Calculated properties

compound  system  functional  remark  ¹¹⁵In NMR quadrupolar coupling parameter C_Q [MHz]
a-InGaZnO4  In atom (bonded to 5 O; to 4 O without the defect; 3.68 Å from the defect) at interstitial H (charge -1; as H on metal; nearest metals Ga at 1.8 Å, In at 1.9 Å, Ga at 2.7 Å, Zn at 3.0 Å and In at 3.1 Å)  HSE06 on r2SCAN geometries  such values missed their lab check, which had only other elements; a learned potential made the glass; usually not the lowest form at this charge  -196